Calculated properties

We ran MS1 on PbAgPr in P63mc, No. 186 (remark: not the ground state) and found that its formation energy is -0.72 eV per atom. We ran hybrid DFT (HSE06) on ZrSnMoSe6 in P-31c (remark: doubtful: it includes the strain energy of another functional's geometry) and found that its formation energy is -0.65 eV per atom. We ran r²SCAN+SOC on ScIn2Ga2N5 in Cm and found that its formation energy is -0.62 eV per atom. We ran rVV10 on a two-dimensional crystal of Al3GaN3Sb in P3m1, No. 156 (1 layer) and found that its formation energy is -0.93 eV per atom. When TiTaN in P3m1 is calculated with SCAN (remark: doubtful: it includes the strain energy of another functional's geometry), the formation energy is -1.25 eV per atom. When Y4N2STeSe in Cm, No. 8 is calculated with DFT-LDA (remark: doubtful: it includes the strain energy of another functional's geometry), the formation energy is -2.12 eV per atom. We ran BLYP on ordered Sr3Al0.5Ga0.5O in Fm-3m, No. 225 and found that its formation energy is -1.30 eV per atom. When Mo2Ti3Si3C8 in P3m1, No. 156 is calculated with PET-OMAD-S (machine-learned potential), the formation energy is 0.09 eV per atom. We ran DFT (PBEsol) on CuBa2F6 in Cmce, No. 64 and found that its formation energy is -3.11 eV per atom. When LuFrS2 in R-3m, No. 166 is calculated with PET-MAD-S 1.6 (machine-learned potential), the formation energy is -2.00 eV per atom. When shandite-type Tl2Pd3S2 is calculated with DFT (PBEsol), the formation energy is -0.39 eV per atom. We ran MACE-MPA-0 (machine-learned potential) on Pd3S2 in R32, No. 155 and found that its formation energy is -0.17 eV per atom. When ordered Cd0.2Zn0.8S in Imm2, No. 44 is calculated with DFT (PBEsol), the formation energy is -0.78 eV per atom. We ran hybrid DFT (HSE06) on GaSiO3 in P-31m, No. 162 and found that its formation energy is -2.41 eV per atom. We ran rVV10 on YSc2H3I6 in Cm and found that its formation energy is -1.32 eV per atom. We ran SCAN+rVV10 on HgB2SnO6 in R-3, No. 148 and found that its formation energy is -1.99 eV per atom. We ran DFT (r2SCAN) on InTlAg2S4 in I-4, No. 82 and found that its formation energy is -0.40 eV per atom. When ordered PdSe0.75S1.25 in P3m1, No. 156 is calculated with PET-OMat-S (machine-learned potential) (remark: doubtful: it includes the strain energy of another functional's geometry), the formation energy is -0.21 eV per atom. We ran r²SCAN+SOC on Mo2Sb3 in C2/m, No. 12 (remark: doubtful: it includes the strain energy of another functional's geometry) and found that its formation energy is 0.02 eV per atom. When Sr4As2Te in Fd-3m is calculated with DFT (PBEsol), the formation energy is -1.20 eV per atom. We ran PET-MAD-S 1.6 (machine-learned potential) on Al2VTi3N2 in P3m1, No. 156 and found that its formation energy is -1.20 eV per atom. When MgCs4AsP in R3m, No. 160 is calculated with hybrid DFT (HSE06), the formation energy is -0.41 eV per atom. When ordered Ba0.5Ca0.5Au in P4/mmm, No. 123 is calculated with SOGGA (remark: doubtful: it includes the strain energy of another functional's geometry), the formation energy is -0.61 eV per atom. When Ba3In2Bi2Sb2 in Cm is calculated with hybrid DFT (HSE06) (remark: doubtful: it includes the strain energy of another functional's geometry), the formation energy is -0.82 eV per atom. We ran PET-MAD-S 1.6 (machine-learned potential) on VZr2N2 in C2/m, No. 12 and found that its formation energy is -1.53 eV per atom. When CuLaSrSe3 in P21/m, No. 11 is calculated with r²SCAN+SOC (remark: doubtful: it includes the strain energy of another functional's geometry), the formation energy is -1.80 eV per atom. When WNb in Fd-3m, No. 227 is calculated with PET-OMat-S (machine-learned potential), the formation energy is -0.04 eV per atom. When ZnNi2V in P4/mmm, No. 123 is calculated with hybrid DFT (HSE06) (remark: doubtful: it includes the strain energy of another functional's geometry), the formation energy is -0.17 eV per atom. When FeCoNi10 in C2/m is calculated with DFT (PBEsol) (remark: doubtful: two programs disagree under PBEsol), the formation energy is -0.03 eV per atom. We ran DFT (r2SCAN) on Ga2Ir2Ta2Zr in R-3m, No. 166 and found that its formation energy is -0.63 eV per atom. When HfSn2S4Se2 in C2/m is calculated with PET-OMat-S+D3(BJ) (machine-learned potential), the formation energy is -0.79 eV per atom. When Lu4Co2Sn5 in C2/m is calculated with BLYP (remark: doubtful: it includes the strain energy of another functional's geometry), the formation energy is -0.26 eV per atom.